First-principles data

| crystal | symmetry | case | method | remark | result |
|---|---|---|---|---|---|
| α-As₂Te₃ | No. 12 | Ti at the As position (Ti_As), Wyckoff position 4i, 6-fold coordinated by Te, average bond length 2.87 Å | r²SCAN+rVV10 with HSE06 band edges | a further charge may be stable; this method missed its lab check | most positive thermodynamically stable charge state 1 e; lowest stable charge state 0.00 e |
| zircon-type HfSiO₄ | - | Ag at the Hf position (Ag_Hf) | DD-RSH-CAM | - | most positive thermodynamically stable charge state 1 e; lowest stable charge state -3 e |
| tetragonal BaTiO₃ | No. 99 | Ir at the Ba position (Ir_Ba) | HSE | the perfect host is probably unstable at 0 K | most positive thermodynamically stable charge state 5 e; lowest stable charge state -1 e |
| rhombohedral Bi2Se3 | R-3m | interstitial H | HSE | a lower state may be missing; this method missed its lab check | most positive thermodynamically stable charge state 1 e; lowest stable charge state 0.00 e |
| luzonite Ga₃AlAs₄ | - | interstitial Li (Liᵢ), ordered phase of the alloy | DD-RSH-CAM | a lower state may be missing; this method missed its lab check | most positive thermodynamically stable charge state 1 e; lowest stable charge state 0.00 e |
| Ta3N5 | Cmcm | interstitial F | r²SCAN with HSE06 band edges | a lower state may be missing; the guest may have taken a host atom's site; a further charge may be stable | most positive thermodynamically stable charge state 5 e |
| ZrSiO₄ | No. 141 | Na at the Zr position (Na_Zr) | HSE | - | most positive thermodynamically stable charge state 1 e; lowest stable charge state -3 e |
| 3R-MoS₂ | No. 160 | Pt at the Mo position (Pt_Mo) | r²SCAN+rVV10 with HSE06 band edges | - | most positive thermodynamically stable charge state 1 e |
| GaAlSb₂ | No. 115 | As at the Ga position (As_Ga), ordered phase of the alloy | DD-RSH-CAM | a charge may not be stable | most positive thermodynamically stable charge state 2 e |
| cubic La₂O₃ | - | Al at the La position (Al_La), Wyckoff 24d, CN = 6 (O), d_avg = 2.45 Å | DD-RSH-CAM | the carriers may be the host's own; a charge may not be stable; a further charge may be stable | most positive thermodynamically stable charge state 2 e |
| orthorhombic YF₃ | - | H at the F position (H_F), Wyckoff site 8d, coordinated by 3 Y and 8 F at an average distance of 2.55 Å | r²SCAN with HSE06 band edges | a further charge may be stable | most positive thermodynamically stable charge state 2 e |
| wurtzite BeO | No. 186 | K at the Be position (K_Be) | HSE | a further charge may be stable; not checked against measurements | most positive thermodynamically stable charge state 1 e; lowest stable charge state -1 e |
| BiSbTe3 | P2/m | Si on Te's site, an ordered alloy, on the 2n site with 1 Sb + 2 Bi neighbours at a mean 3.04 Å | HSE | a further charge may be stable; this method missed its lab check | most positive thermodynamically stable charge state 0.00 e; lowest stable charge state -2 e |
| MgZnO₂ | No. 26 | Co at the Zn position (Co_Zn), ordered phase of the alloy | HSE | a further charge may be stable; this method missed its lab check | most positive thermodynamically stable charge state 1 e; lowest stable charge state 0.00 e |
| Zn₄SeS₃ | No. 215 | interstitial Cu (Cuᵢ), ordered phase of the alloy | DD-RSH-CAM | a lower state may be missing; a charge may not be stable; this method missed its lab check | most positive thermodynamically stable charge state 2 e |
| tetragonal PbTiO₃ | - | P at the O position (P_O), substitutional on Wyckoff letter c (multiplicity 2), titanium coordination number 2, mean neighbour distance 1.97 Å | DD-RSH-CAM | this method missed its lab check | most positive thermodynamically stable charge state 7 e; lowest stable charge state -1 e |
| hexagonal BN | - | interstitial Cu (Cuᵢ) | HSE | a lower state may be missing; this method missed its lab check | most positive thermodynamically stable charge state 1 e; lowest stable charge state -1 e |
| zinc-blende GaP | F-43m | Bi on Ga's site | DD-RSH-CAM | - | most positive thermodynamically stable charge state 2 e; lowest stable charge state 0.00 e |
| Ga3AlP4 | P-43m | Ge on P's site, an ordered alloy | r²SCAN with HSE06 band edges | this method missed its lab check | most positive thermodynamically stable charge state 1 e; lowest stable charge state -1 e |
| Ga7AlAs8 | F-43m | Li on Ga's site, an ordered alloy, on the 24g site with 4 As neighbours at a mean 2.46 Å | DD-RSH-CAM | a further charge may be stable | most positive thermodynamically stable charge state 0.00 e; lowest stable charge state -2 e |
| HfZrO₄ | No. 65 | La at the Hf position (La_Hf) | r²SCAN with HSE06 band edges | this method missed its lab check | most positive thermodynamically stable charge state 1 e |
| ferroelectric orthorhombic ZrO₂ | - | Zn at the Zr position (Zn_Zr) | r²SCAN with HSE06 band edges | - | most positive thermodynamically stable charge state 2 e; lowest stable charge state -2 e |
| 1T-HfS₂ | - | interstitial N (Nᵢ) | HSE | a lower state may be missing; this method missed its lab check | most positive thermodynamically stable charge state 1 e; lowest stable charge state -1 e |
| Al8SbAs7 | F-43m | C on Al's site, an ordered alloy, on the 16e site with 3 As + 1 Sb neighbours at a mean 2.49 Å | r²SCAN with HSE06 band edges | this method missed its lab check | most positive thermodynamically stable charge state 1 e |
| YAl₃N₄ | No. 8 | Ag at the Y position (Ag_Y), ordered phase of the alloy | DD-RSH-CAM | a further charge may be stable | most positive thermodynamically stable charge state 2 e; lowest stable charge state -2 e |
| bixbyite Dy₂O₃ | - | Se at the O position (Se_O) | DD-RSH-CAM | a further charge may be stable; the carriers may be the host's own; a charge may not be stable | most positive thermodynamically stable charge state 6 e |
| rhombohedral LaAlO3 | R-3c | Nb on Al's site | r²SCAN with HSE06 band edges | a further charge may be stable | most positive thermodynamically stable charge state 2 e; lowest stable charge state -1 e |
| ferroelectric LiNbO3 | R3c | Br on O's site | HSE | a further charge may be stable; a lower state may be missing; this method missed its lab check | most positive thermodynamically stable charge state 7 e; lowest stable charge state -1 e |
| zinc-blende CdTe | - | Ge at the Te position (Ge_Te) | DD-RSH-CAM | a charge may not be stable; a further charge may be stable | most positive thermodynamically stable charge state 4 e |
| YAG (Y₃Al₅O₁₂) | - | Au at the Y position (Au_Y) | HSE | the carriers may be the host's own; a charge may not be stable | most positive thermodynamically stable charge state 2 e |
| cubic SrTiO₃ | No. 221 | interstitial Ar (Arᵢ) | DD-RSH-CAM | the carriers may be the host's own; a lower state may be missing; this method missed its lab check | most positive thermodynamically stable charge state 2 e |
| Ge₄SeS₃ | No. 2 | La at the Ge position (La_Ge), ordered alloy, Wyckoff position 2i, coordinated by 3 S at an average distance of 2.44 Å | r²SCAN+rVV10 with HSE06 band edges | a further charge may be stable; this method missed its lab check | most positive thermodynamically stable charge state 1 e; lowest stable charge state 0.00 e |